Simulation summary

rhombohedral Y4CdAs4S in R3m
functional: GGA-PBE
harmonic average of the effective mass of holes over crystal directions: 1.773 m_0

cubic double perovskite Sr2ZnWO6, P = 2 GPa
functional: LDA
harmonic average of the effective mass of holes over crystal directions: 0.687 m_0

trigonal ScBN2 in P3m1, in the AlBN2 lattice
functional: GGA-PBEsol
harmonic average of the effective mass of holes over crystal directions: 0.968 m_0

HfZrSi2O8 in Pm, on the lattice of HfZrTi2O8
functional: SCAN
remark: doubtful
harmonic average of the effective mass of holes over crystal directions: 4.634 m_0